Q: What does r2SCAN+rVV10 give for bis(ethylcyclopentadienyl)ruthenium adsorbed on a full inhibitor layer of N,N-dimethylaniline (bound by PhNMe2 → C8H10N* + ½ H2; 2.2 per nm²), less one molecule per cell, on bare (100) face of TiN (1.78 nm² supercell) (remark: its electronic state is in doubt)?
A: The shortest distance from the molecule's C to the surface's Ti is 2.89 Å, the height of the precursor's Ru above the undisturbed layer's top heavy atom is 0.0 Å and the net Bader charge of the adsorbed molecule is -0.05 e.